Computed values

| compound | space group | theory | remark | energy of mixing from AsP5 and AsSb5 in the Cm structure [meV/atom] |
|---|---|---|---|---|
| AsP3Sb2 | Cm, #8 | r2SCAN+D4 | doubtful: it includes the strain energy of another functional's geometry | 60.30 |